Formula & Space group & System & Functional & Mean-field Curie temperature from disordered spins [K] \\
\hline
NbO4Ru & I41md, No. 109 & transition: Curie & r²SCAN disordered spins & 83 \\